formula, space group, case, method, result, lab value
BaAg₂As₂ (100) surface, I4/mmm, 9.0-Å-thick slab, DFT (PBEsol), specific surface energy 0.75 J/m^2, -
4H-SiC (101̄0) surface, -, "d_slab = 10.7 Å, hydrogen termination", DFT-LDA, IP 5.12 eV, -
alpha-cristobalite SiO₂, -, "neutral interstitial F atom, simulation box of 24 atoms", DFT-LDA, largest displacement magnitude among host-lattice atoms 0.542 angstrom, -
4H-ZnS (101̄0) surface, P6₃mc, 13.3-Å-thick slab, HSE06@PBE, conduction band minimum below the vacuum level 3.68 eV, ZnS (phase not stated): electron affinity = 3.8 eV